DFT results

At the transition-state theory on optB88-vdW//r2SCAN+rVV10 level, the reaction [C2H3O2]* + MoCl5 → Cl* + [C2H3O2]MoCl4* at a full inhibitor layer of acetic acid (bound by AcOH + OH* → C2H3O2* + H2O; 5.7 per nm²) on Co native oxide surface model: wurtzite CoO(0001), 5.7 OH/nm², all bridging (surface cell area 1.40 nm², p = 10 Pa) (remark: not checked against measurements; from a constrained structure, not a true saddle; its electronic state is in doubt; other bonds change too; the adsorbed precursor is ionized, so this holds only at about one per cell; the product can fall back, so it assumes a further step that takes 1 s; this method nearly closes the oxide's gap; with estimated vibrations) shows a log₁₀ of the net reaction rate per surface site (s⁻¹) at 250 °C, side reactions ignored of -7.6, a log₁₀ of the net reaction rate per surface site (s⁻¹) at 400 °C, side reactions ignored of -8.9 and a log₁₀ of the net reaction rate per surface site (s⁻¹) at 550 °C, side reactions ignored of -9.6.

According to B2GP-PLYP-D3(BJ)//ωB97X-D3(BJ), the reaction Pt(CO)4(g) → Pt(CO)3(g) + CO(g) (remark: not checked against measurements) has a bond dissociation energy D_0 of 0.74 eV.

According to transition-state theory on optB88-vdW//r2SCAN+rVV10, the reaction SiMe3(NMe2) → C5H14NSi* + H* (by C-H scission; SiMe3(NMe2) = (dimethylamino)trimethylsilane) on clean Cu(111) (surface cell area 0.88 nm², p = 10 Pa) (remark: r2SCAN+rVV10 missed its lab check on sticking probabilities; assumes that the H is carried off) has a log₁₀ of the net reaction rate per surface site (s⁻¹) at 150 °C, side reactions ignored of -1.3, a log₁₀ of the net reaction rate per surface site (s⁻¹) at 250 °C, side reactions ignored of -1.2, a log₁₀ of the net reaction rate per surface site (s⁻¹) at 350 °C, side reactions ignored of -1.1 and a log₁₀ of the net reaction rate per surface site (s⁻¹) at 450 °C, side reactions ignored of -1.0.

According to RPBE, Rh substituting for Al (RhAl) in RuAl (Pm-3m) (remark: not checked against measurements) has a formation energy relative to the most stable Rh site in the extreme Ru-rich limit, where a native defect has zero formation energy of 1.04 eV, a formation energy relative to the most stable Rh site in the extreme Al-rich limit, where a native defect has zero formation energy of 3.12 eV and a relative formation energy of Rh (most stable site = 0) at chemical potentials midway between the two limits of 2.08 eV.

According to r²SCAN, rhodium in place of an tungsten atom in amorphous W36Si14N50 (site average) (remark: a learned potential made the glass) has a Bader charge of Rh of -0.11 e, a Bader volume of Rh of 16.3 Å³, a Rh magnetic moment of 0.0 μ_B and a shortest Rh–X distance (X = any atom) of 2.14 angstrom.

According to HSE, LuNiSn4 (Cmmm) (r2SCAN structure, axes a < c < b) has a product of bulk resistivity and electron mean free path for current along a, with constant mean free path of 13.3 ×10⁻¹⁶ Ω m², a ρλ along the b axis at constant λ of 51.9 ×10⁻¹⁶ Ω m², a ρλ along the c axis at constant λ of 17.0 ×10⁻¹⁶ Ω m² and a resistivity scaling figure of merit ρλ (constant-λ approximation, from orientation-averaged σ) of 19.5 ×10⁻¹⁶ Ω m².

At the ωB97X-D3(BJ) level, the pre-reaction complex of the gas-phase reaction HfCl4 + SiH(NH2)3 → HfHCl3 + SiCl(NH2)3 (singlet; second reactant: a molecular model of a hydride on nitride; surface modeled: silicon nitride) shows a S − S(separated reactants) at 298 K and 1 bar of -185.7 J/(mol K), a d(Hf–N) of the additional bond between the reactants of 2.38 angstrom, a Mayer bond order of the additional Hf–N bond between the two reactants of 0.43 and a net charge of the first reactant fragment from Hirshfeld population analysis of -0.41 e.

According to PBE0-D3(BJ)//ωB97X-D3(BJ), the gas-phase dissociative electron attachment e⁻ + SiH3(hmds) → SiH2(hmds)⁻ + H (hmds: bis(trimethylsilyl)amido) (remark: not checked against measurements) has a thermochemical reaction threshold ΔE(0 K) of 2.34 eV.

According to r2SCAN+rVV10, the reaction Mo(NMe2)4 → C8H23MoN4* + H* (by C-H scission; Mo(NMe2)4 = tetrakis(dimethylamido)molybdenum) at a full inhibitor layer of aniline (bound by aniline → C6H6N* + ½ H2; 2.0 per nm²) on clean W(110) (1.48 nm² surface unit cell) (remark: an unconfirmed saddle) has a net Bader charge of the reacting W atom at the TS of 0.20 e, a net Bader charge of the reacting C atom at the TS of 0.15 e and a net Bader charge of the reacting H atom at the TS of -0.15 e.

According to LAK on r2SCAN geometries, 4H-SiC (P63mc) doped with gallium to 3.0×10²¹ cm⁻³ (6.25% of the silicon sites) (dopants: neutral and periodic, site: hexagonal, neighbors: 4 C, lattice: undoped r2SCAN, site symmetry: 3m, SOC: off) (remark: not checked against measurements; another form is close in energy, and other methods may prefer it; its carriers are neither clearly free nor bound) has a CBM shift upon doping, with host-core alignment of 0.197 eV, a retained spectral weight at the conduction band minimum (CBM) of 96 % and a projection of the CBM state onto Ga of 2.5 %.

According to r2SCAN-D4//ωB97X-D3(BJ), the reaction ZnH(SiH3)(g) → ZnH(g) + SiH3(g) (remark: not checked against measurements) has a bond dissociation energy D_0 of 2.77 eV.

At the HSE06 on r2SCAN geometries level, an O atom (bonded to 2 In and 1 Zn; 3.46 Å from the defect) at an O vacancy (charge +2; the missing O was bonded to 2 Ga and 1 Zn; nearest metals Zn at 2.3 Å, Ga at 2.5 Å, Ga at 2.7 Å, In at 3.3 Å and Ga at 3.8 Å) in a-InGaZnO4 (low density, 5.24 g/cc) (remark: such values missed their lab check; a learned potential made the glass; includes a lasting rearrangement of the glass) shows an oxygen-17 quadrupolar coupling C_Q of 4.05 MHz.

According to r2SCAN-D4//ωB97X-D3(BJ), gaseous SiHClBrI (name: bromochloroiodosilane) has an adiabatic IP of 9.57 eV.

According to PBEsol on r2SCAN geometries, migration of the vanadium vacancy in VN (P-6m2) (matrix self-diffusion) (remark: not checked against measurements; activation energies built on it missed their lab check) has a migration barrier in all three dimensions of 2.78 eV.

At the r2SCAN+rVV10 level, a freestanding HfO2 membrane with (110) faces and 8 cation layers, derived from the polar oIII polymorph (Pca2_1) (biaxially strained by +3%, bare surfaces, polar axis [001]) (remark: not checked against measurements) shows an average bond length d_avg of surface O coordinated to 2 metal atoms of 2.00 angstrom, a mean QTAIM charge of surface O with 2 nearest-neighbour cations of -1.25 e, an average bond length d_avg of surface O coordinated to 3 metal atoms of 2.13 angstrom and a mean QTAIM charge of surface O with 3 nearest-neighbour cations of -1.32 e.

At the HSE06 on r2SCAN geometries level, an O atom (bonded to 2 In and 2 Zn at 1.90 to 2.25 Å) in amorphous In-Ga-Zn oxide (In:Ga:Zn = 5:1:6) (defect-free, quenched sample 4) (remark: such values missed their lab check; a learned potential made the glass) shows an oxygen-17 quadrupolar coupling C_Q of -2.57 MHz.

According to r2SCAN+rVV10, Ru(EtCp)2 adsorbed on TiN(111), with a full layer of O in the places of the next N (intact molecule, surface coverage 0.68 nm^-2) (remark: not checked against measurements; an idealized termination; a bond of the surface opens) has an adsorption energy E_ads (negative = exothermic) of -1.20 eV.

At the r²SCAN level, a defect pair of an O vacancy defect and Si substituting for La (VO–SiLa) in hexagonal La2O3 (lowest formation energy configuration for each q) (remark: not checked against measurements) shows a lowest eigenvalue of the elastic dipole tensor in charge state +3, with the Fermi level at the VBM (positive for lattice expansion) of -13.6 eV, an intermediate principal value of the elastic dipole tensor (positive = expansive) for charge state +3, Fermi level at the VBM of -8.6 eV and a maximum principal elastic dipole, charge +3, EF − E_VBM = 0 (positive for expansion) of 8.6 eV.

At the r²SCAN level, a Ga atom (bonded to 4 O at 1.82 to 1.87 Å) (the higher in coupling of 2 such) in a-In-Ga-O (cation ratio In:Ga = 1:2) (melt-quench model no. 2, without defects) (remark: such values missed their lab check; a learned potential made the glass) shows a ⁷¹Ga NMR quadrupolar coupling parameter C_Q of 12.7 MHz and an asymmetry parameter of the nuclear quadrupole interaction of 0.33.

At the r²SCAN level, an O atom (bonded to 1 In and 3 Zn; 3.93 Å from the defect) at an O vacancy (charge +2; the missing O was bonded to 3 In and 2 Zn; nearest metals Zn at 2.2 Å, In at 2.4 Å, In at 2.4 Å, Zn at 2.4 Å and In at 2.6 Å) in a-In-Zn-O (cation ratio In:Zn = 1:2) (remark: such values missed their lab check; a learned potential made the glass) shows an oxygen-17 quadrupolar coupling C_Q of 2.12 MHz and an asymmetry parameter of the nuclear quadrupole interaction of 0.86.

At the r²SCAN level, Ru migration by the interstitial mechanism in α-Al2O3 (R-3c) (path: the lowest for long-range travel within one plane, charge +1) (remark: a rival form or path lies close; the supercell may bias an open shell's anisotropy; not checked against measurements) shows a rate of change of the diffusion barrier with equibiaxial tensile strain in the (001) plane of 8 meV/%, a minimum strain derivative of the migration barrier over orientations, uniaxial stress along [100] (tensile strain positive) of -56 meV/% and a max. dE_m/dε over orientations (uniaxial stress ∥ [100], tensile ε > 0) of 47 meV/%.

According to r²SCAN, an O atom (bonded to 3 In and 1 Ga at 2.07 to 2.22 Å) in amorphous phase of In-Ga-Zn-O with 4:1:1 cation stoichiometry (melt-quench model no. 2, without defects) (remark: such values missed their lab check; a learned potential made the glass) has an oxygen-17 quadrupolar coupling C_Q of -1.98 MHz and an asymmetry parameter of the nuclear quadrupole interaction of 0.71.

According to r2SCAN+rVV10, the etch step (*Si)(*SiH)2SiH + HF(g) + H2O(g) → (*Si)(*SiH)SiHF + *SiH2 + H2O(g) (HF breaking the Si-Si chain bond, with H2O as the proton's relay) on Si(110), with one H on each top Si atom (1.25 nm² cell) has an interatomic distance between the newly bonded Si and F atoms in the product of 1.62 angstrom and an interatomic distance between the newly bonded Si and H atoms in the product of 1.48 angstrom.

At the r2SCAN-D4//ωB97X-D3(BJ) level, the gas-phase dissociative electron attachment e⁻ + Al(tBu)3 → Al(tBu)2⁻ + tBu (remark: not checked against measurements) shows a thermochemical reaction threshold ΔE(0 K) of 1.47 eV.

According to rev-vdW-DF2, the reaction Ir(C2H4)2(acac)* + O* → Ir(CH3C(O)CC(CH3)O)(C2H4)2* + OH* on Ir(111) (acac: acetylacetonate) (remark: the barrier may be too low, as DFT didn't follow the whole path) has a C-H bond length in the transition state (breaking bond) of 1.48 angstrom, a hydrogen-oxygen distance in the activated complex (bond being formed) of 1.15 angstrom, a magnitude of the imaginary frequency at the transition state in the rigid-slab approximation of 1084 cm-1, a net atomic Bader charges summed over the adsorbate in the transition state of -0.65 e and a ZPVE correction to the forward barrier height of -0.17 eV.

According to HSE, a Si vacancy (V_Si) near the interface of SiO2 with the polar basal faces of 4H-SiC (within the 4H-SiC layer, 3.8 Å from its C-polar (000-1) face adjoining SiO2 at interface 2, site bonded to 4 C) (remark: one site in one model; this method missed its lab check) has a Fermi contact term of the C-13 hyperfine interaction on the highest-spin-density atom, charge state -1 of 39.8 MHz.

At the r2SCAN ΔSCF level, Se on N's site in wurtzite AlN (P63mc) (charge +1, atom: Al with 3 N at 1.86 Å and 1 Se at 2.34 Å, 2.3 Å from the defect) (remark: such values missed their lab check, which had only other elements) shows an Al 2p binding energy shift with respect to the pristine bulk of 0.67 eV, an initial-state component of the aluminum 2p XPS chemical shift, referenced to the defect-free host of 0.80 eV and a final-state term of the Al 2p CLS (referenced to the defect-free bulk) of -0.13 eV.

At the PBE0-D3(BJ)/SMD//B3LYP-D4 level, the reaction in which H2O2 oxidizes the Ge–Si bond of Ge(OSiH3)2(SiH3)-SiH3, a molecular model of SiGe underneath its native oxide, in water (3 additional explicit waters, etchant concentration 1 mol L⁻¹, via a stepwise oxidation mechanism, not the lowest route located) (remark: this method missed its lab check; ωB97M-V's barriers for Ge and SiGe are far above those from measured etch rates) shows a largest free energy barrier at 25 °C measured from the reactants or any preceding minimum of 94.5 kJ/mol.

At the PBEsol on HSE06 geometries level, Cu substituting for Ti (CuTi) in anatase TiO2 (charge -1, spin 1, about D2d symmetry, nucleus: Cu with 6 O at 1.96 to 1.99 Å, part of the defect and with the most spin) shows a net unpaired spin inside the atomic Voronoi polyhedron of 0.913 electrons.

According to rev-vdW-DF2, CH3C(CH)CH* on Al/Ir-terminated IrAl(110) has a d_min(C–Ir), adsorbate C to surface Ir of 1.99 angstrom, an adsorbate C–H bond length of 1.10 angstrom and a length of the longest C-C bond within the adsorbed species of 1.52 angstrom.

According to ωB97X-D3(BJ), gaseous SiH(NsBu2)⁺ (doublet, cation of: (di-sec-butylamido)hydridosilicon) has a Si partial atomic charge (Hirshfeld) of 0.46 e, a Hirshfeld charge of the monatomic H ligand on the Si center of -0.01 e, a Hirshfeld charge on the di-sec-butylamido ligand of 0.56 e, a Hirshfeld spin density on Si of 0.59, a net Hirshfeld spin population at the lone H ligand of the central Si of 0.11 and a Hirshfeld spin population on the di-sec-butylamido ligand of 0.30.

According to r2SCAN ΔSCF on r2SCAN+rVV10 geometries, an N atom (in C6H16MoN3; bonded to 2 C and Mo) of the adsorbed product of the step O-Mo(NtBu)2(NMe2)* → O-Mo(NtBu)(NMe2)(NH)* + Me2C=CH2 (earlier: Mo(NtBu)2(NMe2)2 binds at O-H and loses NMe2 as HNMe2) on hydroxylated α-cristobalite SiO2(101) (single silanols, 4.9 OH/nm²) (adsorbate coverage of 0.61 per nm²) (remark: its lab check passed, but had no case like this; the product may have lower forms) has a N 1s core-electron binding energy (CEBE) from the adsorbate-free substrate's vacuum level on a scale anchored to one measured line of 404.14 eV.